Calculated properties

gaseous Mo(NtBu)Me2⁺, doublet, cation of: (tert-butylimido)dimethylmolybdenum
functional: ωB97X-D3(BJ)
Hirshfeld charge q(Mo): 0.90 e
Hirshfeld charge of the tert-butylimido group: 0.14 e
Hirshfeld group charge of each methyl ligand: -0.02 e
Hirshfeld Nα − Nβ for the Mo atom: 1.03
Hirshfeld spin population summed over the atoms of the tert-butylimido (NtBu) ligand: -0.09
unpaired spin population on each methyl ligand from Hirshfeld analysis: 0.03

gaseous Mo(CO)2(N2)⁺, quartet, cation of: dicarbonyl(dinitrogen)molybdenum
functional: ωB97X-D3(BJ)
remark: a ground state's spin is unsure
Hirshfeld charge q(Mo): 0.65 e
least positive net Hirshfeld charge on one coordinated CO: 0.08 e
highest Hirshfeld charge on any carbonyl ligand: 0.10 e
Hirshfeld charge on the dinitrogen ligand: 0.17 e
Hirshfeld Nα − Nβ for the Mo atom: 2.68
min. Hirshfeld spin on one CO ligand: 0.12